Calculated properties

HSE06 hybrid DFT predicts that the (001) face of LaRh$_4$Sn$_6$ (space group I$\bar{4}$2m) (slab thickness = 4.8 Å) has an E$_{vac}$ − E$_F$ of 4.55 eV.
vdW-DF gives the (001) face of V (space group Fd$\bar{3}$m) (slab thickness = 6.3 Å) an E$_{vac}$ − E$_F$ of 3.00 eV. In the lab, V (Im-3m) shows a work function of 4.3 eV (bulk).
r2SCAN meta-GGA predicts that a (010) thin film of Ba$_3$Au$_4$ (thickness of about 12 Å, with substitution of the outermost Au by Ag) has an E$_{vac}$ − E$_F$ of 2.62 eV.
HSEsol predicts that the (110) face of Ta$_3$Ni$_2$ (space group I4/mmm) (slab thickness = 8.9 Å) has an E$_{vac}$ − E$_F$ of 4.76 eV.
HSE06 hybrid DFT gives the (001) face of NbNi$_2$ (space group I4/mmm) (slab thickness = 11.7 Å) an E$_{vac}$ − E$_F$ of 5.28 eV.
r2SCAN meta-GGA predicts that the (010) face of ordered Hf$_{0.5}$Zr$_{0.5}$WC$_2$ (space group C2/m) (slab thickness = 4.7 Å) has an E$_{vac}$ − E$_F$ of 3.92 eV.
r2SCAN meta-GGA gives a (110) thin film of RuIr$_8$ (≈12-Å-thick layer, film plane {100} in the underlying cubic frame, outermost Ir exchanged for Ni) an E$_{vac}$ − E$_F$ of 4.69 eV.
HSE06 hybrid DFT gives the (100) face of NbPt$_2$ (space group Immm) (slab thickness = 5.6 Å) an E$_{vac}$ − E$_F$ of 4.68 eV.
r2SCAN meta-GGA predicts that the (100) face of Y$_3$Rh (space group Pnma) (slab thickness = 10.6 Å) has an E$_{vac}$ − E$_F$ of 3.13 eV.
HSE06 hybrid DFT gives the (10-10) surface of Fe5Si (space group P-3m1) (13.6 Å film) (remark: doubtful) an E$_{vac}$ − E$_F$ of 4.06 eV.
HSE06 hybrid DFT gives the (110) face of CaSc$_4$Zn$_5$ (space group P4/mmm) (slab thickness = 9.5 Å) an E$_{vac}$ − E$_F$ of 3.70 eV.
rMS-RPBEl gives the (001) face of CrAl$_{12}$ (space group Im$\bar{3}$) (slab thickness = 7.5 Å) an E$_{vac}$ − E$_F$ of 3.91 eV.
r2SCAN meta-GGA gives a (110) thin film of In$_2$Te (thickness of about 12 Å, with substitution of the outermost In by Tl) an E$_{vac}$ − E$_F$ of 4.16 eV.
r2SCAN meta-GGA gives the (100) face of ZrTaSi (space group P4/nmm) (slab thickness = 7.6 Å) an E$_{vac}$ − E$_F$ of 4.02 eV.
GGA-PBEsol predicts that the (110) surface of CaCuBi (space group F-43m) (9.3 Å film) has an E$_{vac}$ − E$_F$ of 3.23 eV.
r2SCAN meta-GGA gives the (101) surface of RuRh4Al5 (space group P4/mmm) (8.7 Å film) an E$_{vac}$ − E$_F$ of 3.89 eV.